Simulation summary

## CdO₂Sn (P4mm)
hybrid DFT (HSE06) results
theoretical band gap: 1.3 eV

## CsPbCl3 (Pnma)
PBE0@PBE results
theoretical band gap: 4.9 eV